Calculated properties

formula; symmetry; case; theory; remark; result
gaseous NbCl5(thf)⁺; -; doublet, cation of: pentachloro(tetrahydrofuran)niobium; ωB97X-D3(BJ); -; largest Cl-Nb-O angle 174 degrees
a-GaZnO (Ga:Zn = 2:1); -; "O atom (bonded to 2 Ga and 1 Zn; 3.18 Å from the defect) at interstitial H (charge -1; as a hydroxyl; nearest metals Ga at 2.4 Å, Zn at 2.5 Å, Ga at 2.7 Å, Zn at 2.8 Å and Ga at 2.9 Å)"; r2SCAN meta-GGA; "such values missed their lab check; a learned potential made the glass; metals trap two of the electrons; includes a lasting rearrangement of the glass; the sign means little, as η is near 1"; "quadrupole coupling C_Q of ¹⁷O 5.13 MHz; field-gradient asymmetry η 0.93"
pristine W(110); -; ordered monolayer of the sulfonic acid C18H38O3S (R-SO3H → RSO3* + ½ H2, R = octadecyl), 4.72 molecules per square nanometre, with 1 in the computational cell; optB88-vdW on rev-vdW-DF2 geometries; "not checked against measurements; noisy by about 0.05 eV"; work function of the uncoated surface 5.07 eV
a-InZnO (In:Zn = 1:3); -; "O atom (bonded to 2 In and 2 Zn; 3.39 Å from the defect) at an O vacancy holding one H (charge +1; as H on metal; the missing O was bonded to 3 In and 1 Zn; nearest metals In at 2.0 Å, In at 2.3 Å, Zn at 2.6 Å, In at 2.7 Å and In at 3.6 Å)"; HSE06 on r2SCAN geometries; "such values missed their lab check; a learned potential made the glass"; quadrupole coupling C_Q of ¹⁷O 2.76 MHz
second saddle point on the pathway for aqueous-phase Si–N cleavage by HF in a Si(OH)3–NHSiH3 cluster representing silicon nitride; -; "2 further explicit waters, etchant at 1 mol/L, associative path; at this point: Si-N breaks"; B3LYP-D4/C-PCM; -; "Si-N distance (bond to the leaving group) 2.366 Å; magnitude of the imaginary frequency 167 cm-1"
Mo atom dissolved interstitially in amorphous GeO2; -; charge state 0, averaged over cells; PBEsol on r2SCAN geometries; "not checked against measurements; a learned potential made the glass; a saddle is unconfirmed; a lower path may be missing"; barrier to migrate 10 Å from its lowest site 3.76 eV
Σ11 (332)[1-10] symmetric tilt grain boundary in bcc Mo; -; uniaxial strain along the GB normal at 0 K with no lateral strain, 38-site bicrystal supercell, shortest dimension 4.5 Å, 13 Å between GBs, E_cut = 450 eV, zero strain at the clean bicrystal length, positive in tension; DFT (PBEsol); -; "normal stress (at 0% strain) -0.3 GPa; normal stress (at 3% strain) 9.5 GPa; normal stress (at 6% strain) 17.3 GPa; normal stress (at 9% strain) 23.3 GPa; normal stress (at 12% strain) 27.6 GPa; normal stress (at 15% strain) 29.7 GPa"
cubic BAs; F-43m; interstitial Pt, in the lowest form on its migration path; HSE06 hybrid DFT; not checked against measurements; relaxation volume (charge 0) 23.8 Å³
trigonal divanadium nitride (V2N); P-31m; Mg dissolved, Δμ_i ≤ 0 and vacancy E_f ≥ 0 as the only bounds on the rich limits, no limits from other compounds; RPBE on r2SCAN geometries; the same calculation in r2SCAN missed its lab check; "equilibrium activation energy of diffusion by V vacancies, from its most stable site (V-rich) 4.86 eV; equilibrium activation energy of diffusion by V vacancies, from its most stable site (N-rich) 3.59 eV"
amorphous Ga-Zn oxide (Ga:Zn = 5:1); -; "O atom (bonded to 3 Ga; 4.00 Å from the defect) at an O vacancy with one H 3.9 Å away (charge +1; as H on metal; the missing O was bonded to 3 Ga; the metals nearest to the vacant site are Ga at 1.8 Å, Ga at 2.1 Å, Ga at 2.4 Å, Ga at 2.9 Å and Ga at 3.2 Å)"; LAK on r2SCAN geometries; "such values missed their lab check; a learned potential made the glass"; quadrupole coupling C_Q of ¹⁷O -4.54 MHz
Ni atom dissolved interstitially in amorphous Nb2O5; -; charge state +2, averaged over cells; r2SCAN+rVV10 on r2SCAN geometries; "not checked against measurements; a learned potential made the glass"; barrier to migrate 10 Å from its lowest site 1.24 eV
ZrCp(NMe2)3 adsorbed on a free monolayer of MoS2, with one top S in 16 missing; -; intact molecule, surface coverage 0.72 nm^-2; r2SCAN+rVV10; the gap nearly closes, so it's sensitive to the cell and method; "shortest nonbonded distance from adsorbate H to surface S 2.76 Å; largest change in Zr-C bond length on adsorption -0.051 Å; largest change in Zr-N bond length on adsorption 0.038 Å; largest change in C-H bond length on adsorption -0.012 Å"